{"compound": "V3PtC", "space_group": "Imma", "method": "r2SCAN meta-GGA", "real dielectric function ε1(633 nm)": 4.0, "imaginary relative permittivity (2nk) at 633 nm": 24}
{"compound": "LiFeI4", "space_group": "P-42c", "method": "r²SCAN+U+rVV10", "CBM effective mass [m_0]": 11.00}
{"compound": "Dy2AuAl6Si4", "space_group": "R-3m", "method": "r2SCAN meta-GGA", "Dy 5d contribution to N(EF) in states per eV per Dy atom": 0.51, "Au 5d contribution to N(EF) in states per eV per Au atom": 0.023, "Al 3p contribution to N(EF) in states per eV per Al atom": 0.12, "Si 3p contribution to N(EF) in states per eV per Si atom": 0.11}
{"compound": "Hg2SnSiP4", "space_group": "I-4", "method": "r²SCAN shifted to the HSE06 gap", "refractive index in the long-wavelength limit": 3.46, "high-frequency dielectric constant": 12.0, "n(589 nm)": 4.37, "birefringence Δn at long wavelengths": 0.037, "Δn at 589 nm": 0.027, "direct absorption onset at α = 1 μm⁻¹ [eV]": 1.30}
{"compound": "KCuFeCl5", "space_group": "C2/c", "method": "r²SCAN+U+rVV10", "ΔE_hull [meV per atom]": 49, "density [g/cm3]": 2.85}
{"compound": "RbVBr3", "space_group": "P6_3cm", "method": "r²SCAN+U+rVV10", "E_f [eV atom⁻¹]": -1.56}
{"compound": "HfCrGa5", "space_group": "P4/mmm", "method": "r2SCAN meta-GGA", "single-crystal elastic constant C11 [GPa]": 170, "single-crystal elastic constant C12 [GPa]": 38.4, "single-crystal elastic constant C13 [GPa]": 77.9, "single-crystal elastic constant C33 [GPa]": 142, "single-crystal elastic constant C44 [GPa]": 60.3, "single-crystal elastic constant C66 [GPa]": 50.7}
{"compound": "NaPbScF6", "space_group": "P-31c", "method": "r2SCAN meta-GGA", "average net Bader charge per Na atom [e]": 0.90, "average net Bader charge per Pb atom [e]": 1.66, "average net Bader charge per Sc atom [e]": 2.24, "average net Bader charge per F atom [e]": -0.80}
{"compound": "Ba2Rh3PtSn4", "space_group": "P-4m2", "method": "r2SCAN meta-GGA", "minimum platinum–tin bond distance d_min [angstrom]": 2.69, "minimum rhodium–tin bond distance d_min [angstrom]": 2.69, "minimum barium–rhodium bond distance d_min [angstrom]": 3.51}
{"compound": "Na4SiSe4", "space_group": "Pnma", "method": "r²SCAN+rVV10", "single-crystal elastic constant C44 [GPa]": 14.5, "single-crystal elastic constant C55 [GPa]": 14.7, "single-crystal elastic constant C66 [GPa]": 15.2}
{"compound": "CaV4O8", "space_group": "C2/m", "method": "r²SCAN+U", "3d orbital population per V atom (occupied states)": 3.0, "occupied V 3d band centre relative to EF [eV]": -3.62, "2p orbital population per O atom (occupied states)": 5.0, "occupied O 2p band centre relative to EF [eV]": -4.69}
{"compound": "Cd2V2O7", "space_group": "P-1", "method": "r²SCAN + SOC", "spin splitting of the valence band [meV]": 0.00, "valence-band spin-splitting coefficient α [eV Å]": 0.00, "CB spin splitting [meV]": 0.00, "spin-splitting coefficient αCB [eV Å]": 0.00}
{"compound": "CaCu4Au8", "space_group": "I4/mmm", "method": "r2SCAN meta-GGA", "Ca 3d contribution to N(EF) in states per eV per Ca atom": 0.19, "Cu 3d contribution to N(EF) in states per eV per Cu atom": 0.10, "Au 5d contribution to N(EF) in states per eV per Au atom": 0.067}
{"compound": "CuAsTe", "space_group": "C2/m", "method": "r2SCAN meta-GGA", "reflectivity (450 nm) [%]": 43, "reflectivity (550 nm) [%]": 47, "reflectivity (633 nm) [%]": 50, "reflectivity (650 nm) [%]": 51}
{"compound": "TiSn2V3(PO4)6", "space_group": "P1", "method": "r²SCAN+U", "ΔE_hull [meV per atom]": 30, "density [g/cm3]": 3.54, "formation enthalpy with spin-orbit coupling [eV atom⁻¹]": -2.485}
{"compound": "Mg3Co2Ga", "space_group": "Fd-3m", "method": "r2SCAN meta-GGA", "density of states at the Fermi level [per eV per atom]": 0.40}